Simulation summary

DFT-r2SCAN run on orthorhombic Ga₆InMg₆ (space group Immm) finished: density of electronic states at εF = 0.39 per eV per atom
DFT-r2SCAN run on hexagonal PtHoAs (space group P6₃/mmc) finished: density of electronic states at εF = 0.21 per eV per atom